Calculated properties

Q: What does PBEsol give for a slab cut parallel to the (110) plane of Al2CuIr (thickness ~8 Å, Ta replacing the outermost Al atoms)?
A: The work function φ is 4.41 eV.

Q: What does PBE give for rhombohedral NiTiSi4(11-20) surface (R-3m) (5.5-Å-thick slab)?
A: The D(E) averaged from about 0.2 eV below to about 0.2 eV above E_F is 0.586 states/eV per atom.

Task: estimate the rSCAN result for Ag on the Cu site in tetragonal Al2CuNi (P4/mmm) (doped with 25% silver).
Answer: D(E) averaged from about 0.4 eV below to about 0.4 eV above E_F 0.225 states/eV per atom

Q: What does PBE+D3(BJ) give for Br on the S site (next to 3 Mo) in hexagonal MoTaS4 (P-6m2) (1-in-16 replacement)?
A: The unit-cell edge length a is 3.235 Å, the c is 11.96 Å, the average nearest-neighbor distance at the 3-coordinate dopant site is 2.597 Å and the relative change in volume per atom is 0.036 %.

Q: What does PBEsol give for tetragonal TiGeO4(001) surface (P-421m) (5.9-Å-thick slab)?
A: The valence band maximum below the vacuum level is 7.95 eV.

Q: What does PET-OMat-S (machine-learned potential) give for trigonal AlGaN2(11-20) surface (P3m1) (4.7-Å-thick slab)?
A: The surface energy γ is 2.02 J/m^2.

Q: What does PBEsol give for Zn substituting for Cu in NiCuSi (F-43m) (1 in 8)?
A: The substitution energy is -0.34 eV.

Q: What does revPBE give for cubic FeCo(110) surface (Pm-3m) (7.8-Å-thick slab)?
A: The D(E) averaged from about 0.2 eV below to about 0.2 eV above E_F is 0.727 states/eV per atom, the degree of spin polarisation around E_F is -56.34 % and the maximum atom-resolved spin moment is 2.744 Bohr magnetons.